DFT results

compound  symmetry  system  method  result
Ni3In  Pm-3m  -  rev-vdW-DF2  density of states within about 0.4 eV of the Fermi energy 1.137 states/eV per atom; spin polarisation in the vicinity of the Fermi level -27.60 %; maximum local spin moment 0.247 Bohr magnetons
ordered BaGa0.5Al0.5  R3m  neutral Al-site vacancy (V_{Al}), simulation box of 28 atoms  hybrid DFT (HSE06)  density of states within about 0.4 eV of the Fermi energy 0.706 states/eV per atom
Ti2Ni2Ga  P4/mbm  neutral Ti antisite on the Ga site (Ti_{Ga}), simulation box of 30 atoms  DFT-PBEsol  density of states within about 0.4 eV of the Fermi energy 0.795 states/eV per atom
GdTi15C16  Im-3m  -  DFT-PBEsol  density of states within about 0.4 eV of the Fermi energy 0.177 states/eV per atom; spin polarisation in the vicinity of the Fermi level 0.80 %; maximum local spin moment 6.712 Bohr magnetons
Ba3MgO  Pm-3m  -  HSEsol  density of states within about 0.4 eV of the Fermi energy 0.758 states/eV per atom
Mg2Rh5NiB2  P4/mbm  neutral Mg-site vacancy (V_{Mg}), simulation box of 40 atoms  hybrid DFT (HSE06)  density of states within about 0.4 eV of the Fermi energy 0.292 states/eV per atom; spin polarisation in the vicinity of the Fermi level -10.72 %
Sr2PtI  P21/m  neutral Sr vacancy (7-fold site), 32-atom cell  DFT-PBEsol  density of states within about 0.4 eV of the Fermi energy 0.360 states/eV per atom
Hf4RhCu  P4/mmm  neutral Hf-site vacancy (V_{Hf}) (next to 4 Cu and 9 Hf), simulation box of 24 atoms  r²SCAN+SOC  density of states within about 0.4 eV of the Fermi energy 0.831 states/eV per atom
Sc6Al2O  Fm-3m  -  DFT-PBEsol  density of states within about 0.4 eV of the Fermi energy 0.932 states/eV per atom
In5AlN4As2  P3m1  -  DFT-PBEsol  density of states within about 0.4 eV of the Fermi energy 0.187 states/eV per atom
Y2RhSi2  C2/m  neutral Rh-site vacancy (V_{Rh}), simulation box of 30 atoms  hybrid DFT (HSE06)  density of states within about 0.4 eV of the Fermi energy 0.468 states/eV per atom
LaNiIn  P31m  Mg incorporated on the In sublattice (Mg_{In}), 1 out of 9  hybrid DFT (HSE06)  density of states within about 0.4 eV of the Fermi energy 0.558 states/eV per atom
Ti2CoCu  Fm-3m  -  SG4  density of states within about 0.4 eV of the Fermi energy 1.189 states/eV per atom
PtPd14Bi  Amm2  neutral Pt-on-Pd antisite (site 2 of 7), 32-atom cell  DFT (r2SCAN)  density of states within about 0.4 eV of the Fermi energy 1.446 states/eV per atom
Ti7VMo4Co4  Amm2  pair in the middle configuration  hybrid DFT (HSE06)  density of states within about 0.4 eV of the Fermi energy 0.420 states/eV per atom
CaLa2AgAu5  Amm2  -  vdW-DF2  density of states within about 0.4 eV of the Fermi energy 0.639 states/eV per atom
Pa3As4  I-43d  neutral native As interstitial (As_{i}), simulation box of 28 atoms  r²SCAN+rVV10  density of states within about 0.4 eV of the Fermi energy 1.359 states/eV per atom
TiCoSi  P-62m  Mg incorporated on the Co sublattice (Mg_{Co}), 1 out of 9  mBEEF  density of states within about 0.4 eV of the Fermi energy 0.625 states/eV per atom
Y2IrRh3Ge4  P-4m2  -  HSE12s  density of states within about 0.4 eV of the Fermi energy 0.316 states/eV per atom
PbSi3C2Ge2  Fmm2  -  MS2  density of states within about 0.4 eV of the Fermi energy 0.266 states/eV per atom
La6As2P3Se  P-1  -  DFT (LDA)  density of states within about 0.4 eV of the Fermi energy 0.218 states/eV per atom
Y5Ir2  P-1  -  r²SCAN+SOC  density of states within about 0.4 eV of the Fermi energy 0.904 states/eV per atom
TiV5Pd2  P-4m2  Ta incorporated on the Ti sublattice (Ta_{Ti}), 1 out of 4  r²SCAN+SOC  density of states within about 0.4 eV of the Fermi energy 1.157 states/eV per atom
BaCuSn  P4/nmm  -  hybrid DFT (HSE06)  density of states within about 0.4 eV of the Fermi energy 0.459 states/eV per atom